DFT results

Formula; Space group; Theory; Remark; Electron band mass [mₑ]
Cd2Zn8TeS5Se4; No. 6; PBE; -; 0.13
MgScGaO4; No. 160; PBE; -; 0.41
Ag10P2S8I3Cl; No. 8; PBEsol; -; 0.18
BiSbSTe2; No. 12; PBEsol; -; 0.15
InGaSeTe; No. 156; PBE+D3(BJ); -; 0.06
Cs6InAs3; P21/m; PBE; -; 0.19
Be2BrCl3; No. 8; r²SCAN+D3(BJ); -; 0.60
Ca3MgSe4; No. 221; LDA; -; 0.17
ScTi2TaO8; No. 82; PBE; doubtful; 1.30
Sc3AlInN5; No. 8; r²SCAN; -; 0.58
tetragonal BiOI; No. 129; rev-vdW-DF2; -; 0.26
Ta5NbO15; No. 1; PBE; -; 2.68
GeHfSiN4; Pm; PBE; -; 0.53
Sn2Si3Ge5C10; No. 5; r²SCAN; -; 0.35
YSc2In2N5; No. 107; PBE; -; 0.19
Mg2CdZnO4; R-3m; PBEsol; -; 0.25